Calculated properties

Ba2Pt2Zn (Immm) was studied in PBE, where its theoretical band gap equals 0.00 eV.
D023 hafnium trialuminide was studied in r2SCAN, where its density equals 6.39 g/cm³, its energy above competing phases equals -55 meV/atom, its cohesive energy equals 4.72 eV/atom and its states at Fermi level equals 0.27 per eV per atom. Measurements on it find a density of 6.31 g/cm³ (X-ray).
NaLiS (P4/nmm) was studied in HSE06, where its volume equals 17.4 Å³/atom.
Within r²SCAN+rVV10, a (1 1 1)-oriented surface of spinel trigermanium tetranitride is found to have a surface energy of 2.99 J/m2.
Within VASP (PBEsol with hybrid band edges), Nb-doped WS2 (10^17.3 cm⁻³) grown at 900 °C with an anion share of 0 is found to have a log10 of the holes per cm³ of 16.51 and a supersaturation of -0.997 eV.
Within r2SCAN, ZrIr4AuAl2 (P4/mmm) is found to have a formation energy of -0.82 eV/atom.
Within r2SCAN, BeMoO4 (P3121) is found to have an electronic permittivity by r2SCAN of 3.06.
Within r2SCAN, Ba3AuH5 (P63/mmc) is found to have a net magnetic moment of 0.00 μB/atom.